Computed values

Task: estimate the r²SCAN+U result for AgCuPd₂F₈ (space group No. 12).
Answer: bulk resistivity times mean free path along the axis where the product is largest 103 ×10⁻¹⁶ Ω m² and transport spin polarization 100 %

Q: What does r2SCAN give for NbV2Ir (space group Ama2)?
A: The bulk resistivity times mean free path along the axis where the product is largest is 14.2 ×10⁻¹⁶ Ω m².

Task: estimate the r2SCAN result for Nb3Ru4Sn (space group Pmma).
Answer: bulk resistivity times mean free path along the axis where the product is largest 17.2 ×10⁻¹⁶ Ω m² and transport spin polarization 5 %

Q: What does r2SCAN give for AcNi₃Cu₂ (space group No. 191)?
A: The bulk resistivity times mean free path along the axis where the product is largest is 16.9 ×10⁻¹⁶ Ω m².

Q: What does r2SCAN give for Cu₃Zn₂ (space group No. 43)?
A: The bulk resistivity times mean free path along the axis where the product is largest is 11.7 ×10⁻¹⁶ Ω m².

Q: What does r2SCAN give for Sc₂VInN (space group No. 123)?
A: The bulk resistivity times mean free path along the axis where the product is largest is 30.5 ×10⁻¹⁶ Ω m².

Task: estimate the r2SCAN result for Nb₂Fe₃Cu (space group No. 194).
Answer: bulk resistivity times mean free path along the axis where the product is largest 19.1 ×10⁻¹⁶ Ω m²

Q: What does r2SCAN give for Tm5Pt3 (space group P63/mcm)?
A: The bulk resistivity times mean free path along the axis where the product is largest is 26.5 ×10⁻¹⁶ Ω m².

Task: estimate the r2SCAN result for BaMg2In4Ga (space group R-3m).
Answer: bulk resistivity times mean free path along the axis where the product is largest 40.3 ×10⁻¹⁶ Ω m²

Q: What does r2SCAN give for BaAgGa₂Ge (space group No. 44)?
A: The bulk resistivity times mean free path along the axis where the product is largest is 29.9 ×10⁻¹⁶ Ω m².

Task: estimate the r2SCAN result for Zr₃AuS (space group No. 63).
Answer: bulk resistivity times mean free path along the axis where the product is largest 32.5 ×10⁻¹⁶ Ω m²

Q: What does r2SCAN give for CaCuZnSi₂ (space group No. 119)?
A: The bulk resistivity times mean free path along the axis where the product is largest is 20.7 ×10⁻¹⁶ Ω m².

Q: What does r2SCAN give for Sc₂Rh₅ZnSi₂ (space group No. 127)?
A: The bulk resistivity times mean free path along the axis where the product is largest is 109 ×10⁻¹⁶ Ω m².

Task: estimate the r2SCAN result for MnGeO (space group No. 1).
Answer: bulk resistivity times mean free path along the axis where the product is largest 186 ×10⁻¹⁶ Ω m²

Q: What does r2SCAN give for Ca₄Ga₂Sn₅ (space group No. 10)?
A: The bulk resistivity times mean free path along the axis where the product is largest is 38.6 ×10⁻¹⁶ Ω m².

Task: estimate the r2SCAN result for TiVC₂ (space group No. 194).
Answer: bulk resistivity times mean free path along the axis where the product is largest 13.9 ×10⁻¹⁶ Ω m² and transport spin polarization -30 %

Task: estimate the r2SCAN result for MgCu6Zn5 (space group Cmmm).
Answer: bulk resistivity times mean free path along the axis where the product is largest 9.88 ×10⁻¹⁶ Ω m²

Q: What does r2SCAN give for La2Zn3Ga (space group Fmmm)?
A: The bulk resistivity times mean free path along the axis where the product is largest is 26.8 ×10⁻¹⁶ Ω m².

Q: What does r2SCAN give for LaPt₃Sn (space group No. 107)?
A: The bulk resistivity times mean free path along the axis where the product is largest is 18.0 ×10⁻¹⁶ Ω m².

Q: What does r2SCAN give for La₃Y₂Ge₃ (space group No. 193)?
A: The bulk resistivity times mean free path along the axis where the product is largest is 43.0 ×10⁻¹⁶ Ω m² and the transport spin polarization is 2 %.

Q: What does r2SCAN give for K3NaHg2F9 (space group P-3m1)?
A: The bulk resistivity times mean free path along the axis where the product is largest is 316 ×10⁻¹⁶ Ω m² and the transport spin polarization is -100 %.

Q: What does r2SCAN give for Pt₃Zn₅ (space group No. 65)?
A: The bulk resistivity times mean free path along the axis where the product is largest is 19.0 ×10⁻¹⁶ Ω m².

Task: estimate the r2SCAN result for La₂Rh₃Ga₂ (space group No. 63).
Answer: bulk resistivity times mean free path along the axis where the product is largest 49.8 ×10⁻¹⁶ Ω m²

Task: estimate the r2SCAN result for Ta₄GaC₂S (space group No. 187).
Answer: bulk resistivity times mean free path along the axis where the product is largest 58.6 ×10⁻¹⁶ Ω m²